Computed values

At the DFT (r2SCAN) level, an O atom (neighbours Zn at 1.91 Å (which has 3 O), In at 2.10 Å (5 O), In at 2.10 Å (4 O); 2.87 Å from the defect) at an O vacancy (charge 0; the missing O was bonded to 2 In, 1 Ga and 1 Zn; nearest metals Zn at 1.8 Å, Ga at 1.9 Å, In at 2.6 Å, In at 2.6 Å and Ga at 3.3 Å) in low-density a-InGaZnO₄ (ρ = 4.75 g/cm³) (remark: such values missed their lab check; a learned potential made the glass) shows a ¹⁷O quadrupolar coupling constant C_Q of 5.84 MHz and a η (EFG) of 0.38.